DFT results

Q: What does r²SCAN give for N_O in low-density a-InGaZnO₄ (4.75 g/cm³) (where the host O had bonds of 2.06 Å to Zn and 2.07 and 2.09 Å to In, Fermi level at the bottom of the conduction band, with respect to 1/2 N₂ and 1/2 O₂) (remark: a learned potential made the glass; not checked against measurements, and a related check on crystals missed; one site in one model)?
A: The defect formation energy E^f[X^q] for q = +1 is 5.17 eV and the defect formation energy E^f[X^q] for q = -1 is 3.76 eV.

Task: estimate the r²SCAN+rVV10//rev-vdW-DF2 result for MoO2(CH3C(O)CC(CH3)O)(acac) adsorbed on Mo(110) (acac: acetylacetonate) (remark: the same calculation in rev-vdW-DF2 missed its lab check; close to its periodic image, so may depend on the cell's size).
Answer: formation energy relative to Mo(s), CH₄(g), H₂O(g) and H₂(g) 4.56 eV

Task: estimate the RPBE//rev-vdW-DF2 result for CNH2 adsorbed on Ru(10-11) (remark: the same calculation in rev-vdW-DF2 missed its lab check).
Answer: energy of formation from CH₄(g), NH₃(g) and H₂(g) 1.09 eV